Simulation summary

Sr₂NiH₅ (strontium nickel hydride) (space group No. 107) / r2SCAN+rVV10 / crystallographic density Dx: 3.90 g/cm³ / formation energy ΔEcp relative to the most competing phases: 24 meV/atom / E_coh per atom: 3.11 eV/atom
Y₆N₅ (yttrium nitride) (space group No. 12) / r²SCAN / crystallographic density Dx: 5.61 g/cm³ / formation energy ΔEcp relative to the most competing phases: 10 meV/atom / E_coh per atom: 6.20 eV/atom / N(EF): 0.19 per eV per atom
Ag₈Bi₇ScF₃₂ (silver bismuth scandium fluoride) (space group No. 139) / r2SCAN0 / crystallographic density Dx: 7.00 g/cm³ / formation energy ΔEcp relative to the most competing phases: 29 meV/atom
intermetallic Sr₂AgCd (space group No. 38) / r²SCAN / crystallographic density Dx: 4.87 g/cm³ / formation energy ΔEcp relative to the most competing phases: 17 meV/atom / E_coh per atom: 2.18 eV/atom / N(EF): 0.69 per eV per atom